W (space group Im-3m), randomly placed V atoms on W sites, 6.0 per 100 lattice sites by GGA-PBEsol → DOS at EF 0.43 states/(eV atom)
Al (space group Fm-3m), randomly placed Pd atoms on Al sites, 12.0 per 100 lattice sites by GGA-PBEsol → DOS at EF 0.37 states/(eV atom)
cubic TiN (space group Fm-3m), randomly distributed substitutional Cu on Ti sites, 24% of Ti sites, equivalent to 12.0 per 100 total lattice sites by GGA-PBEsol → DOS at EF 0.26 states/(eV atom)